First-principles data

InAs₂Te(201) (P4/mmm, #123) was studied in r2SCAN+rVV10 (remark: perhaps lowered by a distortion), where its specific surface energy equals 0.14 J m-2.
Within DFT (r2SCAN), Sc₂WC₂(101̄) (C2/c, #15) is found to have a specific surface energy of 1.82 J m-2.